r²SCAN predicts that an O atom (bonded to 1 In and 2 Ga; 2.93 Å from the defect) at interstitial H (charge -1; as H on metal; nearest metals Zn at 1.7 Å, Zn at 1.9 Å, In at 2.2 Å, Ga at 2.7 Å and Ga at 3.1 Å) in InGaZnO4 quenched into the amorphous state at 3 K ps⁻¹ (remark: such values missed their lab check; a learned potential made the glass; usually not the lowest form at this charge; includes a lasting rearrangement of the glass) has a quadrupole coupling C_Q of ¹⁷O of 5.77 MHz and a field-gradient asymmetry η of 0.43.
r²SCAN with semicore states predicts that an O atom (bonded to 1 In and 2 Ga at 1.83 to 2.14 Å) in amorphous oxide of In and Ga in the atomic ratio 3:1 (defect-free, quenched sample 4) (remark: such values missed their lab check; a learned potential made the glass) has a quadrupole coupling C_Q of ¹⁷O of 5.15 MHz.
r²SCAN gives an O atom (bonded to 1 In, 2 Ga and 1 Zn; to 2 Ga and 1 Zn without the defect; 3.64 Å from the defect) at an O vacancy (charge +2; the missing O was bonded to 1 In and 2 Ga; nearest metals Ga at 2.3 Å, In at 2.3 Å, Ga at 2.8 Å, Ga at 3.2 Å and Ga at 3.2 Å) in amorphous In-Ga-Zn-O (In:Ga:Zn = 1:3:2) (remark: such values missed their lab check; a learned potential made the glass) a quadrupole coupling C_Q of ¹⁷O of 3.78 MHz and a field-gradient asymmetry η of 0.36.
HSE06 on r²SCAN geometries gives an O atom (bonded to 1 In and 2 Ga at 1.84 to 2.13 Å) in amorphous oxide of In and Ga in the atomic ratio 1:5 (defect-free, quenched sample 2) (remark: such values missed their lab check; a learned potential made the glass) a quadrupole coupling C_Q of ¹⁷O of 5.62 MHz.